First-principles data

V_O with added S near the a-SiO2/a-InGaZnO4 interface (model 2), 2.3 Å into the amorphous InGaZnO4 from interface 1 / hybrid DFT (HSE06) (remark: one site in one model; the defect moves or rebonds away from this site; an unsure charge correction; a lower structure may be missing; includes a wider rearrangement of the stack; not checked against measurements) / binding energy (positive if bound) relative to a free S atom (charge +2 before and after) 0.87 eV / binding energy (positive if bound) relative to a free S atom (Fermi level at the VBM of amorphous InGaZnO4) 0.87 eV / binding energy (positive if bound) relative to a free S atom (Fermi level at mid-gap of amorphous InGaZnO4) 0.87 eV
S-decorated O vacancy near the interface of amorphous Al2O3 on amorphous InGaZnO4, 5.1 Å into the amorphous Al2O3 from interface 1 / DFT (r2SCAN) (remark: one site in one model; a nearby site is lower; a lower state of another sort isn't counted; a lower structure may be missing; not checked against measurements) / binding energy (positive if bound) relative to a free S atom (charge +2 before and after) 2.06 eV / binding energy (positive if bound) relative to a free S atom (Fermi level at mid-gap of amorphous InGaZnO4) 2.06 eV / binding energy (positive if bound) relative to a free S atom (Fermi level at the CBM of amorphous InGaZnO4) 3.16 eV